Computed values

formula  system  functional  remark  result
AlN  (Hf_Al–Mg_Al) defect complex, charge -1, spin 1/2, about Cs symmetry, nucleus: Al with 4 N at 1.87 to 1.90 Å, 5.27 Å from the atom with the most spin  r²SCAN on HSE06 geometries  -  quadrupole coupling constant CQ(²⁷Al) 2.15 MHz; Voronoi spin population of the atom 0.009 electrons
Rh(100) slab, initially bare, with F surface coverage of 13.9 atoms per square nanometre  removal of one surface atom as Rh(g), surface unit cell of 1.15 nm²  rev-vdW-DF2//r²SCAN+rVV10  not checked against measurements; an upper bound  E_rem, lowest value among the sites found, any ligands sourced from the surface 6.49 eV
amorphous In-Zn oxide (In:Zn = 5:1)  O atom (bonded to 2 In and 1 Zn; to 3 In and 1 Zn without the defect; 3.52 Å from the defect) at interstitial H (charge +1; as a hydroxyl; nearest metals Zn at 2.4 Å, In at 2.6 Å, In at 2.7 Å, In at 3.0 Å and In at 3.1 Å)  r²SCAN  such values missed their lab check; a learned potential made the glass  ¹⁷O C_Q 3.85 MHz; EFG tensor asymmetry 0.85
bare SnO2(110) in the rutile structure  ordered monolayer of the amine C18H39N (R-NH2 → RNH2*, R = octadecyl)  r²SCAN+rVV10 on rev-vdW-DF2 geometries  not checked against measurements; sensitive to the slab's thickness; a small difference, which magnifies errors  grafting energy per additional molecule between grafting densities of 2.33 and 3.11 nm⁻² (negative = favourable) -2.8 eV